Task: estimate the hybrid DFT (HSE06) result for Y on the Bi site (YBi) in rhombohedral Bi2Te3.
Answer: distance between Y and its nearest neighbor Te in the 0 charge state 3.09 Å and displacement of Y from the lattice site in charge state 0 0.17 Å